Simulation summary

| Compound | Space group | System | Functional | Remark | Result |
|---|---|---|---|---|---|
| intermetallic FePtNi$_{2}$ | P2/m | - | DFT (PBE) | - | avg. NN distance at the Fe site (12 neighbors) 2.610 angstrom |
| bismuth chromium iron oxide Bi$_{2}$Cr$_{2}$Fe$_{2}$O$_{9}$ | P2$_{1}$/c | - | PBE+U | - | atomic volume 14.0 Å3/atom |
| cadmium zinc selenide Cd$_{4}$ZnSe$_{5}$ | I$\bar{4}$m2 | -0.8% uniaxial strain along [001] | r2SCAN meta-GGA | - | atomic volume 27.5 Å3/atom |
| Li2PdIn | F-43m | +1.5% uniaxial strain along [111] | DFT (PBEsol) | - | atomic volume 15.8 Å3/atom |
| silver arsenide Ag$_{5}$As | R32 | -1.6% biaxial strain in the (0001) plane | PET-OMAD-S (machine-learned potential) | - | atomic volume 16.6 Å3/atom |
| B$_{3}$PAsSb | P3m1 | - | DFT (PBE) | doubtful: it includes the strain energy of another functional's geometry | formation energy 0.09 eV atom⁻¹ |
| B$_{4}$N$_{3}$P | R$\bar{3}$m | - | HSE06@PBE | - | calculated direct gap E$_{g}$,dir 3.947 eV |
| tin mercury sulfide SnHgS$_{2}$ | R$\bar{3}$m | - | DFT-LDA | - | elastic Debye temperature θ$_{D}$ 165.3 K |